Cs$_2$MgZnP$_2$ (P$\bar{4}$m2) by N12-SX => calculated smallest direct gap 1.525 eV
TiSiO4 (I41/a), +4.5% uniaxial strain along [110] by GW (G0W0 from r2SCAN) => calculated smallest direct gap 3.964 eV
Hf$_2$Ti$_2$SnS$_{10}$ (C2/m) by HSE06+D3(BJ) => calculated smallest direct gap 1.516 eV
wurtzite AlP (P63mc), -1.5% biaxial strain in the (0001) plane by HSE06 hybrid DFT => calculated smallest direct gap 3.516 eV; vs observed: unstrained AlP (F-43m): smallest direct gap = 3.56 eV (300 K)
Ga$_2$TeS (R3m), -3% uniaxial deformation along [1$\bar{1}$00] by sX-LDA => calculated smallest direct gap 0.880 eV
Mg$_2$SnO$_4$ (C2/m) by HSE06 hybrid DFT => calculated smallest direct gap 4.565 eV
BaSrO$_4$ (C2/m), at a pressure of 16 GPa by sX-LDA => calculated smallest direct gap 3.997 eV, median energy of the optical transitions 12.07 eV
Sr$_2$AuAsO$_6$ (C2/m) by HSE06 hybrid DFT => calculated smallest direct gap 3.265 eV, hole mass (harmonic mean over directions) 2.967 m_e
BaBiCuSe$_3$ (Cmcm), at the lattice parameters of BaBiCuTe$_3$ by HSE06 hybrid DFT => calculated smallest direct gap 1.506 eV
Cd$_6$ZnS$_2$Se$_5$ (R3m), under biaxial strain of -3.6% in the (0001) plane, other dimensions fixed by HSE06 hybrid DFT => calculated smallest direct gap 1.676 eV
C$_2$H$_6$Hg$_2$O$_6$Se$_2$ (C2/c), at a pressure of 6 GPa by DD-RSH-CAM => calculated smallest direct gap 4.292 eV
C$_6$H$_{14}$N$_8$NiO$_2$ (P2$_1$/c), at a pressure of 2 GPa by rVV10 => calculated smallest direct gap 1.271 eV
Zn$_5$CdB$_2$P$_2$O$_{14}$ (P1) by r2SCAN meta-GGA => calculated smallest direct gap 3.729 eV
CdTe (P$\bar{3}$m1) by DSH (remark: doubtful: the step to a band edge, which was taken from another method's bands, may not hold here) => calculated smallest direct gap 1.742 eV; vs observed: CdTe (sphalerite, F-43m): band gap = 1.5 eV (at Γ)
InGaB$_2$As$_4$ (P1), under biaxial strain of +1.5% in the (001) plane, other dimensions fixed by GW (G0W0 from HSE06) => calculated smallest direct gap 0.706 eV
Hf$_2$Pt$_2$S$_3$Se$_5$ (P3m1), +1% uniaxial deformation along [1$\bar{1}$00] by HSE06+D3 => calculated smallest direct gap 1.612 eV, energy relative to the unstrained cell 0.928 meV/atom, uniaxial stress, positive in tension 1.357 GPa